DFT results

Crystal; Symmetry; System; Method; Remark; E_surf [J/m2]; experiment
CuPt-ordered GaAlAs2; -; (11-20) facet, film thickness 8.1 Å; WC; doubtful: it includes the strain energy of another functional's geometry; 0.76; -
rutile-type zirconium dioxide; -; (001) facet, film thickness 8.1 Å; SevenNet-l3i5+D3(BJ) (machine-learned potential); -; 2.02; ZrO2 (monoclinic, P21/c): mean surface energy = 3.4 J/m² (surface enthalpy, anhydrous surface, averaged over facets, calorimetry on nanoparticles)
ScIn2AlN4; Cm, #8; (010) facet, film thickness 5.1 Å; r²SCAN; -; 1.69; -
HfVN2; P-6m2, #187; (11-20) facet, film thickness 7.4 Å; PET-OMAD-S (machine-learned potential); -; 2.40; -
Au2AgSn; Cmcm, #63; (110) facet, film thickness 10.2 Å; optB86b-vdW; doubtful: it includes the strain energy of another functional's geometry; 0.89; -
TiVSi4; Amm2, #38; (010) facet, film thickness 3.5 Å; GGA-PBEsol; -; 2.30; -
rock-salt vanadium carbide; -; (001) facet, film thickness 4.1 Å; GGA-PBEsol; -; 1.68; VC (Fm-3m): mean surface energy = 1.35 J/m²
RbYCdAs2; Cmc21, #36; (010) facet, film thickness 7.5 Å; GGA-PBEsol; -; 0.90; -
CoNiSi4; R-3m, #166; (11-20) facet, film thickness 5.7 Å; GGA-PBEsol; -; 1.86; -
GaN (gallium nitride); -; (10-10) facet, film thickness 5.6 Å; GGA-PBE; -; 1.41; -
NiAl (nickel monoaluminide); R-3m, #166; (11-20) facet, film thickness 8.1 Å; EAM (force field); -; 1.72; -
NbPS; Immm, #71; (001) facet, film thickness 6.0 Å; PET-OMAD-S (machine-learned potential); -; 1.47; -
rhombohedral bismuth; -; (11-20) facet, film thickness 4.5 Å; GGA-PBEsol; -; 0.33; Bi (phase not stated): mean surface energy = 0.521 J/m² (512 K, in vacuum or argon)
cubic CsO4Cl; F-43m, #216; (001) facet, film thickness 8.1 Å; MACE-MPA-0 (machine-learned potential); -; 0.08; -
RuCoSi2; P21, #4; (001) facet, film thickness 9.1 Å; PET-OMat-S (machine-learned potential); -; 1.94; -
ScInF6; R-3; (10-10) surface, 8.1 Å film; PET-OMAD-S (machine-learned potential); doubtful: the cells may differ in a second way, such as a distortion that only some of them made, so their differences needn't come from the stated change; 0.77; -
PtNiSi2; Pmn21, #31; (100) facet, film thickness 5.3 Å; RPBE; doubtful: it includes the strain energy of another functional's geometry; 1.39; -
RhCo; R-3m, #166; (10-10) facet, film thickness 3.8 Å; GGA-PBE; -; 2.20; -
TaNbN2; P-6m2; (11-20) surface, 5.8 Å film; GGA-PBE; doubtful: it includes the strain energy of another functional's geometry; 3.02; -
Pd5Ni; P-3m1; (10-10) surface, 7.2 Å film; GGA-PBE; -; 1.55; -
cubic Ag2O; Pn-3m; (111) surface, 8.1 Å film; MACE-MPA-0+D3(BJ) (machine-learned potential); -; 0.78; -
AuTlSe2; I-4m2; (100) surface, 5.5 Å film; LDA; doubtful: it includes the strain energy of another functional's geometry; 0.30; -
Hf2N2O; I4/mmm, #139; (101) facet, film thickness 11.2 Å; WC; doubtful: it includes the strain energy of another functional's geometry; 1.19; -
InB3P2Sb2; R3m, #160; (11-20) facet, film thickness 9.3 Å; GGA-PBE; -; 0.53; -